- Cd3Zn6Al2S11 [P31m], neutral Cd vacancy, Cd-rich: r2SCAN+rVV10 formation enthalpy 2.28 eV
- C₃Hf₂Ti₂ [C2/m]: r2SCAN total magnetic moment per atom 0.00 μB per atom
- vanadium monoxide [Pm-3m]: r2SCAN calculated bandgap energy 0.00 eV
- BaPd3Cu2 [P6/mmm]: r2SCAN bulk modulus B0 105 GPa
- CaN₁₆O₂₄UZr₂₂ [Pm]: r2SCANh volume per atom 14.4 Å³ per atom
- As₄K₅ [P2₁]: r2SCAN+rVV10 density 2.57 g/cm^3, energy relative to competing phases 74 meV atom⁻¹, cohesive energy per atom 2.38 eV/atom, density of states at the Fermi level 0.11 per eV per atom
- S₂₁V₁₁ [R-3]: HSE06 calculated bandgap energy 0.24 eV
- Hf₂O₆SrZn [P-1]: r2SCAN total magnetic moment per atom 0.00 μB per atom
- BCuPt₂ [Pnma], (1 0 2) face: r2SCAN surface energy 1.42 J/m^2
- NbO₈Sb₃ [P-1]: r2SCAN density 6.07 g/cm^3, energy relative to competing phases 6 meV atom⁻¹, cohesive energy per atom 4.93 eV/atom
- CuHgLi₃S₈SiSnZn [P1]: HSE06 calculated bandgap energy 2.37 eV
- ZnZr [Pm-3m]: RPBE (remark: −1.88 eV on another face) DFT (RPBE) adsorption energy for N* -3.27 eV